First-principles data

r2SCANh gives MgHgGe2P4 (space group I-4) a high-frequency relative permittivity of 9.94, a frequency of the lowest-lying optic mode at the zone centre of 63 cm⁻¹ and a highest zone-centre vibrational frequency including the LO shift of 410 cm⁻¹.

r2SCAN meta-GGA gives Cd2 In5 Mg5 (space group C2/m) a calculated density of 5.57 g/cc, a signed distance to the hull of all other phases (positive above) of 30 meV per atom, a cohesive energy (E_coh) of 1.97 eV atom⁻¹ and an electronic density of states at the Fermi level N(EF) of 0.37 per eV per atom.

HSE06 hybrid DFT gives Ag2CdSnTe3S (space group P1) a calculated VBM–CBM gap of 0.90 eV.

r2SCAN meta-GGA predicts that O1 Pd1 Ti2 Zr1 (space group Cmcm) has a shear elastic modulus of 74 GPa and a Young's modulus of elasticity of 192 GPa.

HSE06+D3 gives Ge1 Se1 Te1 (space group P21/m) a V/N of 25.0 Å³ per atom.

r2SCAN meta-GGA gives Si3 Sr2 Zn1 (space group Fmmm) a V/N of 23.1 Å³ per atom.

r2SCAN meta-GGA gives the (11-23) facet of N2 Ti3 (space group R-3c) a work function of 3.92 eV.

G0W0@r2SCAN gives D023 HfAl3 a G0W0 electron lifetime at 2 eV of 12.6 fs, an electron inelastic mean free path λ at 2 eV in the G0W0 approximation of 6.6 nm, an electron inelastic mean free path λ at 5 eV in the G0W0 approximation of 1.1 nm, an inelastic lifetime τ of 2 eV holes in the G0W0 approximation of 11.4 fs and a hot-hole inelastic mean free path λh at 2 eV from one-shot GW of 6.3 nm.

r2SCAN meta-GGA gives Co5 O8 (space group F-43m) a ΔHf of -1.22 eV atom⁻¹.

r2SCAN meta-GGA predicts that Fe1 Ir4 (space group I4/m) has a V/N of 13.9 Å³ per atom.

HSE06 hybrid DFT gives Mg2 Te3 Zn1 (space group Cc) a κ_lat (a axis, 300 K, HSE06 BTE) of 11.02 W/(m K), a lattice thermal conductivity along the b axis at room temperature from the Boltzmann transport equation with HSE06 of 10.19 W/(m K), a κL along c at room temperature (HSE06, phonon BTE) of 11.13 W/(m K), a Λ at κ_cum/κL = 0.5 (HSE06 phonon BTE, 300 K) of 256.7 nm, an orientation-averaged phonon thermal conductivity at room temperature excluding phonon-isotope scattering (BTE with the HSE06 hybrid functional) of 10.99 W/(m K) and a four-phonon scattering rate normalized to the total rate for heat-carrying phonons at room temperature (BTE at the HSE06 level) of 16.0 %.

r2SCAN meta-GGA predicts that Ho6 Sc1 Se8 (space group Fm-3m) has a phonon-limited resistivity at room temperature along the most conductive direction (r2SCAN) of 35.71 micro-ohm cm.

r2SCAN meta-GGA gives CaBeO2 (space group P212121) a V/N of 10.1 Å³ per atom.

AMSET (on r2SCAN's bands) predicts that Be2 C1 (space group Fm-3m) has an electron drift mobility in the photodiode of 2185.6 cm²/Vs and a hole mobility in the photodiode of 1414.4 cm²/Vs.

Boltzmann equation in the hybrid HSE06, with Ti's mass set to 178.5 predicts that wadeite-type Rb2TiSi3O9 (temperature: 300, mass of: Ti, mass: 178.5) has an average κL at room temperature (HSE06 BTE, one element's mass modified) of 2.41 W/(m K), a lattice thermal conductivity along the most conductive direction at room temperature from the Boltzmann transport equation (HSE06, atomic mass of one element changed) of 2.92 W/(m K), a phonon thermal conductivity κph in the lowest-κ direction at room temperature, from the Boltzmann equation with the HSE06 hybrid functional and a modified mass for one element of 2.15 W/(m K), a κL,max/κL,min at room temperature (HSE06 phonon BTE, mass of one element altered) of 1.36, an average κL without isotope scattering at room temperature (HSE06 BTE, one element's mass modified) of 2.43 W/(m K) and a mean relative phonon linewidth at room temperature (BTE, HSE06, one element's mass changed) of 2.35 %.

r2SCAN meta-GGA gives Cd3 Ti4 (space group I4/mmm) a ΔHf of -0.08 eV atom⁻¹.